[r²SCAN] Ge segregated at the Σ5 (210)[001] symmetric tilt grain boundary in fcc Ir, one segregated atom for every 0.83 nm² of boundary (remark: not checked against measurements; the fracture surfaces are metastable): E(solute at its most stable site on either fracture surface) − E(solute on a substitutional site in bulk Ir) = -2.69 eV
[r²SCAN] Mn segregant at the N-terminated Ir(111)/TiN(111) coincidence interface, 1 solute per 1.02 nm², 16:13 surface unit cell match, twist angle 13.9°, TiN strain 0.8% and 0.8% (remark: not checked against measurements; an idealized interface, with no sites tried inside the TiN): E_seg^FS, solute from a bulk substitutional site in Ir to the TiN fracture surface (negative = binding) = -0.45 eV
[r²SCAN] interfacial Sn in the Ir(111)/Ta-TaN(0001) coincidence interface (Ta-terminated TaN, WC structure type), 1 solute per 1.02 nm², 16:13 surface unit cell match, twist angle 13.9°, TaN strain 2.7% and 2.7% (remark: not checked against measurements; an idealized interface, with no sites tried inside the TaN; the host has moments that may be an artifact; the conductor would break within itself first): E_seg^FS, solute from a bulk substitutional site in Ir to the Ir fracture surface (negative = binding) = -2.28 eV